* monoclinic C12H9ClN2O4S (Cc): r2SCAN+rVV10 valence-band hole effective mass at an angle of 5° to c 9.0 m_0, hole eff. mass (b direction) 9.1 m_0, hole effective mass at 5° from the normal to the bc plane 34 m_0
* triclinic AuSe6Br2 (P-1): r2SCAN+rVV10 hole mass along an axis tilted 7° from [10−1] 0.80 m_0, hole mass along an axis tilted 22° from [1−11] 2.6 m_0, hole mass along an axis tilted 21° from [110] 9.4 m_0
* trigonal AcMnIO6 (P312): DFT-r2SCAN basal-plane hole effective mass 16 m_0, m*h,∥c 47 m_0
* monoclinic Tl2UCl6 (P21/c): r2SCAN+U hole effective mass at 4° from the normal to the ab plane 18 m_0, hole eff. mass (b direction) 25 m_0, hole effective mass at 4° from the a axis 45 m_0
* RbPbInCl4 (I4mm): r2SCAN+rVV10 basal-plane hole effective mass 0.26 m_0
* Ba2TiS4 (P21/m): r2SCAN+rVV10 hole eff. mass (b direction) 0.67 m_0, hole effective mass at 7° from the a axis 3.3 m_0, hole effective mass at 7° from the normal to the ab plane 12 m_0
* triclinic Rb2PbRhCl8 (P-1): r2SCAN+rVV10 hole effective mass at 12° from the b axis 1.4 m_0, hole effective mass at 20° from the normal to the bc plane 3.3 m_0, hole effective mass at 2° from the normal to the ab plane 20 m_0
* TlPdI2Br6 (P1): r2SCAN+rVV10 hole effective mass at 13° from the normal to the ab plane 0.66 m_0, hole mass along an axis tilted 11° from [1−10] 1.5 m_0, hole mass along an axis tilted 10° from [110] 5.5 m_0
* tetragonal In2WO6 (P42/mnm): DFT-r2SCAN basal-plane hole effective mass 2.1 m_0, m*h,∥c 2.5 m_0
* triclinic NaFe2Mo3O12 (P-1): r2SCAN+U effective mass of holes at 9° to the ac-plane normal 24 m_0
* CsHoGeSe3 (P21/m): r2SCAN+rVV10 hole eff. mass (b direction) 0.45 m_0, effective hole mass mh parallel to [101] 0.99 m_0, hole mass along an axis tilted 13° from [10−1] 22 m_0
* monoclinic InS2BrO8 (C2/m): DFT-r2SCAN hole mass along an axis tilted 3° from [101] 1.7 m_0, hole eff. mass (b direction) 5.0 m_0
* triclinic CrO(PO4) (P-1): r2SCAN+U+rVV10 hole effective mass at 7° from the a axis 2.7 m_0, hole effective mass at 7° from the b axis 3.9 m_0, effective mass of holes along c* 36 m_0
* tetragonal ADA (NH6AsO4): DFT-r2SCAN basal-plane hole effective mass 9.0 m_0, m*h,∥c 29 m_0
* orthorhombic Ag2PdCl2F2 (Cmce): DFT-r2SCAN m*h,∥c 0.63 m_0, hole eff. mass (b direction) 0.99 m_0, mh* along a 2.5 m_0
* RbAg2TeCl8 (P-1): r2SCAN+rVV10 hole mass along an axis tilted 5° from [1−1−1] 0.35 m_0, hole mass along an axis tilted 19° from [11−1] 5.5 m_0, hole mass along an axis tilted 23° from [1−11] 15 m_0
* tetragonal RbLiS (P4/nmm): DFT-r2SCAN basal-plane hole effective mass 1.2 m_0, m*h,∥c 8.4 m_0
* trigonal K3MgMn2Cl9 (P-3m1): r2SCAN+U+rVV10 basal-plane hole effective mass 3.6 m_0, m*h,∥c 18 m_0
* trigonal BaGaNpO6 (P312): DFT-r2SCAN basal-plane hole effective mass 8.2 m_0, m*h,∥c 2.5 m_0
* orthorhombic SrSbO2I (Cmcm): DFT-r2SCAN mh* along a 1.1 m_0, m*h,∥c 1.5 m_0, hole eff. mass (b direction) 6.5 m_0
* monoclinic VP2O7 (P21/c): r2SCAN+U m*h,∥c 2.8 m_0, hole eff. mass (b direction) 4.8 m_0, mh* normal to the bc plane 34 m_0
* trigonal Bi4CdSe7 (P-3m1): r2SCAN+rVV10 basal-plane hole effective mass 0.52 m_0, m*h,∥c 0.56 m_0
* monoclinic Rb2ReO4 (C2/m): DFT-r2SCAN hole eff. mass (b direction) 2.9 m_0, m*h,∥c 27 m_0
* monoclinic Ag3AuF6 (P21/c): DFT-r2SCAN m*h,∥c 4.7 m_0, hole eff. mass (b direction) 4.9 m_0, mh* normal to the bc plane 28 m_0
* monoclinic K2Au2UTe4 (C2/m): r2SCAN+rVV10 hole eff. mass (b direction) 0.23 m_0, hole effective mass at 7° from the a axis 3.4 m_0, hole effective mass at 7° from the normal to the ab plane 13 m_0
* trigonal RbCaBiCl6 (P-31c): r2SCAN+rVV10 basal-plane hole effective mass 15 m_0, m*h,∥c 32 m_0
* monoclinic K2YBiTe4 (P2/m): r2SCAN+rVV10 hole eff. mass (b direction) 0.38 m_0, hole effective mass at 6° from the a axis 2.3 m_0, hole effective mass at 6° from the normal to the ab plane 4.7 m_0
* rhombohedral SrCaNF (R3m): DFT-r2SCAN basal-plane hole effective mass 3.9 m_0
* monoclinic Sr2Ti6O11N2 (Cm): DFT-r2SCAN hole eff. mass (b direction) 4.9 m_0, hole mass along an axis tilted 20° from [101] 28 m_0
* rhombohedral CrVS3 (R-3): DFT-r2SCAN basal-plane hole effective mass 2.7 m_0, m*h,∥c 1.3 m_0
* trigonal HgZnCr2O8 (P-3m1): DFT-r2SCAN basal-plane hole effective mass 2.9 m_0, m*h,∥c 1.6 m_0
* monoclinic Cs2PrSmS4 (P2/m): r2SCAN+rVV10 mh* along a 0.75 m_0, hole eff. mass (b direction) 0.75 m_0, effective mass of holes along c* 3.9 m_0